DFT results

* hafnium zirconium oxide (HfZrO4) (Pc, No. 7), point defect Y_Hf, polar orthorhombic phase, Hf and Zr in alternate (001) planes, charge 0, spin 1/2, about C1 symmetry, nucleus: Zr with 7 O at 2.05 to 2.23 Å, 3.16 Å from the atom with the most spin: DD-PBE0 on HSE06 geometries (remark: a lower, rearranged state exists; the defect's images may have set the spin's place; the isotropic part is numerically unsure by about 3 MHz; the isotropic part lacks core polarization) isotropic ⁹¹Zr HFCC 3.31 MHz
* monoclinic ZrO2 (P21/c), Sr on Zr's site, charge -1, spin 1/2, about C1 symmetry, nucleus: Zr with 7 O at 2.03 to 2.32 Å, 3.92 Å from the atom with the most spin: DD-PBE0 on HSE06 geometries (remark: this charge is never the stable one; the isotropic part is numerically unsure by about 3 MHz; the isotropic part lacks core polarization) isotropic ⁹¹Zr HFCC -8.21 MHz